First-principles data

With DFT (r2SCAN), we obtain for Zr at the Σ9 symmetric tilt grain boundary with [11̄0] tilt axis and (221) habit plane in fcc Rh (0.87 nm² per solute atom) (remark: this method missed its lab check) a segregation energy from a substitutional site in bulk Rh (negative if bound) (most stable site) of -0.41 eV.
With DFT (PBEsol), we obtain for zinc at the coincidence-lattice interface of rhodium (111) with the nitrogen-terminated (0001) face of WC-type TaN (area per solute 1.00 nm², supercell with 16:13 surface cells, rotation angle 13.9°, in-plane strains in TaN of 1.5% and 1.5%) (remark: not checked against measurements; an idealized interface, with no sites tried inside the TaN) a segregation energy from a substitutional site in bulk Rh (negative if bound) (most stable site) of -0.48 eV.
Calculations on F segregant at the O-terminated Rh(111)/SiO₂(0001) coincidence interface (SiO₂ as α-quartz) (most stable interstitial site that displaces no host atom, one solute atom per 0.81 nm², matched at 13:4 surface cells, rotated by 13.9°, SiO2 strained by -1.5% and -1.5%) with DFT (r2SCAN) (remark: not checked against measurements; an idealized interface, with no sites tried inside the SiO2; a lower, rearranged form isn't counted) yield a segregation energy from a substitutional site in bulk Rh (negative if bound) of -3.03 eV.
Calculations on Pd at the coincidence interface of Rh(111) with Al-terminated α-Al2O3(0001) (substituting for Rh 3.2 Å from the interface plane, one solute atom per 0.75 nm², matched at 3:1 surface cells, rotated by 30°, Al2O3 strained by -2.2% and -2.2%) with DFT (r2SCAN) (remark: not checked against measurements; an idealized interface, with no sites tried inside the Al2O3; the cell's two interfaces act on each other across the thin layer; the host has moments that may be an artifact) yield a segregation energy from a substitutional site in bulk Rh (negative if bound) of 0.07 eV.
With r2SCAN+rVV10, we obtain for Ta dopant at the coincidence-site-lattice interface between Rh(111) and two stacked graphene sheets (1 solute per 0.81 nm², 13:16 surface-cell coincidence, twist 13.9°, graphene strain -1.6% and -1.6%) (remark: not checked against measurements; an idealized interface, with no sites tried inside the graphene) a segregation energy from a substitutional site in bulk Rh (negative if bound) (most stable site) of -0.48 eV.
Calculations on Ta segregated to the coincidence interface between Rh(111) and N-terminated wurtzite AlN(0001̄) (solute replacing the most compressed Rh atom, one per 0.75 nm², 4:3 surface-cell coincidence, 30° rotation, strain on AlN -0.1% and -0.1%) with DFT (r2SCAN) (remark: not checked against measurements; an idealized interface, with no sites tried inside the AlN) yield a segregation energy from a substitutional site in bulk Rh (negative if bound) of -0.09 eV.